DFT results

Ca10LiIn [P-1]
functional: r2SCAN
mean nearest-neighbour (NN) distance of lithium for a coordination number of 8: 3.428 Å